At the r2SCAN meta-GGA level, Co5 Fe1 in P-3m1 shows a largest atom-resolved magnetic moment of 2.97 Bohr magnetons, a J_s of 2.17 T, an absolute spin polarisation at the Fermi level of 66 % and a min(E_non-FM) − E_FM of 189 meV per magnetic atom. At the r2SCAN meta-GGA level, Ag1 Al1 Cd2 Se4 in I-42m shows a theoretical density of 5.26 g/cm3, a formation energy with respect to competing phases of -1 meV/atom and a cohesive energy per atom of 3.10 eV/atom.